Computed values

Calculations on an O vacancy near the interface of amorphous La2O3 on amorphous SiO2 (5.8 Å into the amorphous SiO2 from interface 2, at a site bonded to 2 Si) with DFT (r2SCAN) (remark: one site in one model; a metastable level in HSE06; includes a wider rearrangement of the stack; not converged with the cell's size; an unsure charge correction; the same calculation in HSE06 missed its lab check) yield a trap energy ET − EV for the +2/+1 transition, with respect to the a-La2O3 valence band of 3.47 eV.